DFT (r2SCAN) run on A15 V3Co finished: bulk modulus = 229 GPa
r²SCAN+rVV10 run on CsDyCdTe3 (Cmcm) finished: bulk modulus = 22 GPa
DFT (PBEsol) run on Sr-Mg-In compound SrMg6In4 (P-6m2) finished: bulk modulus = 40 GPa
DFT (r2SCAN) run on Eu3HgO (Pm-3m) finished: bulk modulus = 51 GPa
DFT (r2SCAN) run on titanium niobium nitride TiNbN2 (P4/mmm) finished: bulk modulus = 312 GPa
r²SCAN+U run on barium titanium oxide Ba3Ti4O9 (C2) finished: bulk modulus = 132 GPa
DFT (r2SCAN) run on La-In-Sn compound La2In3Sn3 (Pmmm) finished: bulk modulus = 57 GPa
r²SCAN+rVV10 run on nickel selenide Ni3Se8 (R-3) finished: bulk modulus = 67 GPa
DFT (r2SCAN) run on scandium zirconium nitride ScZr5N4 (C2/m) finished: bulk modulus = 180 GPa
r²SCAN+rVV10 run on Sr4PbAs4 (P-43n) finished: bulk modulus = 44 GPa
r²SCAN+rVV10 run on KAg2PS4 (I-42m) finished: bulk modulus = 45 GPa
DFT (r2SCAN) run on Zr3TlC2 (P63/mmc) finished: bulk modulus = 146 GPa
DFT (r2SCAN) run on Pd-Cu compound PdCu2 (I4/mmm) finished: bulk modulus = 171 GPa
DFT (r2SCAN) run on tantalum vanadium phosphide TaV15P64 (C2) finished: bulk modulus = 86 GPa
DFT (r2SCAN) run on Hf-Hg compound Hf5Hg3 (I4/mcm) finished: bulk modulus = 126 GPa
DFT (r2SCAN) run on gadolinium nickel aluminum boride GdNi3AlB (P6/mmm) finished: bulk modulus = 152 GPa
DFT (r2SCAN) run on scandium magnesium gold silicide ScMgAu2Si2 (P-6m2) finished: bulk modulus = 112 GPa
DFT (r2SCAN) run on strontium copper oxide Sr4Cu2O7 (P2_1/c) finished: bulk modulus = 106 GPa
r²SCAN+rVV10 run on NaBaSn (Imm2) finished: bulk modulus = 25 GPa
DFT (r2SCAN) run on Rb2CdSiSe4 (I-42m) finished: bulk modulus = 23 GPa
DFT (r2SCAN) run on CsNaSi2O5 (Pna21) finished: bulk modulus = 38 GPa
DFT (r2SCAN) run on strontium aluminum oxide Sr2AlO4 (I4/mmm) finished: bulk modulus = 126 GPa
DFT (r2SCAN) run on Hg15Cd16RhO16Se16 (P1) finished: bulk modulus = 57 GPa
DFT (r2SCAN) run on Ba16Zr3Ti12IrO48 (R3m) finished: bulk modulus = 135 GPa
DFT (r2SCAN) run on La-Rh compound La4Rh3 (I-43d) finished: bulk modulus = 61 GPa
DFT (r2SCAN) run on potassium barium rhodium hydride KBaRhH6 (F-43m) finished: bulk modulus = 32 GPa
DFT (r2SCAN) run on α-Zr (P63/mmc), no spin finished: bulk modulus = 95 GPa [experiment: Zr (P63/mmc): bulk modulus 94.7 GPa (300 K, isothermal)]
DFT (r2SCAN) run on W2Al (P-3m1) finished: bulk modulus = 244 GPa
DFT (r2SCAN) run on yttrium indium nitride Y9In3N2 (P-3m1) finished: bulk modulus = 72 GPa
r²SCAN+rVV10 run on chalcopyrite lithium indium telluride (I-42d) finished: bulk modulus = 28 GPa
DFT (r2SCAN) run on lithium cadmium oxide Li2Cd3O4 (C2/m) finished: bulk modulus = 92 GPa
r²SCAN+rVV10 run on CH2 (Pnma) finished: bulk modulus = 29 GPa